Computed values

two-layer slab of CdI$_{2}$-type ZnI$_{2}$ stacked parallel as AbC BcA, stacking sequence read from the bottom up, capital letters denote anions | rev-vdW-DF2 (remark: not checked against measurements) | interlayer shear mode of rigid layers 11.5 cm-1 | interlayer breathing mode of rigid layers 23.9 cm-1
bilayer of SnSSe (S-Sn-Se from the bottom) on SnSSe (Se-Sn-S from the bottom) in AcB CbA stacking, stacking sequence read from the bottom up, capital letters denote anions | optB86b-vdW (remark: not checked against measurements) | interlayer shear mode of rigid layers 14.8 cm-1 | interlayer breathing mode of rigid layers 28.7 cm-1